Task: estimate the ωB97M-V/SMD//B3LYP-D4 with 12 explicit outer waters result for [As(C2O4)2(OH)2]- in aqueous media (octahedral, singlet, ligand bound by 4 carboxyl O; ligand, in any protonation state: oxalate).
Answer: Σq_IAO(outer H2O) -0.11 e